Calculations on Cu2InAl3 (Fmm2) with PBEsol+D3(BJ) yield a density of states N(E) averaged over approximately EF ± 0.2 eV of 0.350 states/eV per atom.

With HSE06@PBE, we obtain for the CsKH2F4(100) surface (I422) (14.8 Å film) (remark: doubtful: the cells may differ in a second way, such as a distortion that only some of them made, so their differences needn't come from the stated change) a VBM depth below vacuum of 9.3 eV.

With r2SCAN meta-GGA, we obtain for a (0001) surface slab of TaGe2 (about 9 Å thick, with Al for the outermost Ge) a work function of 4.2 eV.

Calculations on the (110) surface of MgO (Fm-3m) (9.0 Å film) with r2SCAN meta-GGA yield a calculated minimum direct band gap of 2.568 eV. In experiments on bulk MgO (rock-salt, Fm-3m), the band gap is 8.0 eV (approximate value).

With r2SCAN meta-GGA, we obtain for a Cl substitutional on Te (Cl_Te) (6-fold site) in a sheet of GeIn2Te4 (6.25% Cl) (remark: doubtful: the average over energy may be far from the value at the Fermi level itself, and can even change the other way) a density of states N(E) averaged over approximately EF ± 0.4 eV of 0.213 states/eV per atom.

With DFT-LDA, we obtain for the Heusler LiPd2Ge(110) surface (Fm-3m) (6.4 Å film) a density of states N(E) averaged over approximately EF ± 0.2 eV of 0.456 states/eV per atom.

Calculations on In4Al2As3N3 (Cm) with DFT (PBE) yield a density ρ of 5.426 g cm⁻³, a mean distance to the closest neighbouring atom of 2.192 Å, a lattice parameter a of 20.07 Å, a lattice constant b of 3.903 Å, a c lattice constant of 6.096 Å and a conventional unit cell angle β of 90.30 deg.

With r2SCAN meta-GGA, we obtain for Ag2Mg4Ga2Se7S (Pm) a mean S–neighbor distance (4 nearest neighbors) of 2.443 Å and a mean Se–neighbor distance (4 nearest neighbors) of 2.556 Å.

Calculations on a C substitutional on P (C_P) in Li4PH (C2/c) (1 in 4) with DFT (PBEsol) yield a total spin magnetic moment of the cell of 0.999 μB and a maximum atom-resolved spin moment of 0.314 μB.

Calculations on Ga3AsPN (P21) with r²SCAN+rVV10 (remark: doubtful: it includes the strain energy of another functional's geometry) yield a mixing energy relative to Ga3P2N and Ga3As2N in the Cmc21 structure of 2.442 meV/atom.

With PET-MAD-S 1.6 (machine-learned potential), we obtain for the In4GaP3Sb2(11-20) surface (R3m) (4.3 Å film) an E_surf of 0.4 J/m².

Calculations on Hf2TiSiO8 (I-4m2) with DFT (PBEsol) yield an atomic volume of 11 Å3/atom.

With DFT (PBEsol), we obtain for the (010) surface of GeSiN2O (Cc) (5.6 Å film) a calculated Eg of 2.1 eV.

Calculations on the (10-10) surface of Ba3Al3SiGe2 (R32) (6.6 Å film) with r²SCAN+D3(BJ) yield a work function of 3.2 eV.

With LAK, we obtain for BaTiTe3 (P63/mmc) a density of states N(E) averaged over approximately EF ± 0.4 eV of 0.374 states/eV per atom.

With PET-OMAD-S (machine-learned potential), we obtain for Sc4InN5 (I4/m) a bulk modulus of 197 GPa.